First-principles data

compound, space group, functional, remark, formation energy [eV/atom]
Ru2CoNi2Al5, P4mm, OFR2, doubtful: it includes the strain energy of another functional's geometry, -0.7
W2BC2, Imm2, vdW-DF2, doubtful: it includes the strain energy of another functional's geometry, 0.6
HfSn3O8, P2, DFT (r2SCAN), -, -2.4
RuTlOCl4, C2/m, DFT (LDA), doubtful: it includes the strain energy of another functional's geometry, -1.0
Li3PSO3, Cm, DFT (PBEsol), -, -2.0
RbCdGeAs2, P-1, DFT (LDA), doubtful: it includes the strain energy of another functional's geometry, -0.3
Ti5VIr6, Immm, PET-OMat-S (machine-learned potential), -, -0.8
La4SnPb3O4, I4mm, DFT (r2SCAN), -, -2.4
Hg4S3Se, Pmn21, MS1, doubtful: it includes the strain energy of another functional's geometry, -0.1
Nb6Mo5Rh, Immm, PET-OMat-S (machine-learned potential), -, -0.2
Ca3Mg2In3, Immm, DFT (LDA), doubtful: it includes the strain energy of another functional's geometry, -0.4
Sb2CrS6, C2/m, DFT (r2SCAN), doubtful: it includes the strain energy of another functional's geometry, -0.4
La2Pd5Pt3Al6, Pm, hybrid DFT (HSE06), doubtful: it includes the strain energy of another functional's geometry, -1.1
Y4MnRe5Ni2Si8, I-42m, vdW-DF2, doubtful: it includes the strain energy of another functional's geometry, -0.4
U4ReOsAl6, P-3m1, mBEEF, doubtful, -0.1
Zr3NO, R-3, MACE-MPA-0 (machine-learned potential), -, -1.8